Computed values

| compound | case | method | remark | Ga–C bond length [Å] | shortest Ga–O bond length to the surface [Å] | d_max(Ga–O_surf) [Å] | z coordinate relative to the highest non-hydrogen atom of the slab without adsorbate [Å] |
|---|---|---|---|---|---|---|---|
| hydroxylated wurtzite ZnO(0001), with 5.6 bridging OH per nm² | Ga atom (in CH3Ga; bonded to C, and to 3 O of the surface) of the adsorbed product of the step O-H* + O-GaMe2* → (O)2GaMe* + CH4 (earlier: GaMe3 binds at O-H and loses Me as CH4), coverage 0.92 per nm² | r2SCAN+rVV10 | the slab has an unscreened polarization field; the product may have lower forms | 1.95 | 1.87 | 1.97 | 1.1 |